Simulation summary

the gas-phase reaction Nb(NtBu)(OiPr)3 → Nb(NtBu)H(OiPr)2 + Me2CO / ωB97M(2)//PBE0-D3(BJ) (remark: not checked against measurements; the saddle lies below the separated products) / Δ‡H at 298 K (one step) 184.1 kJ/mol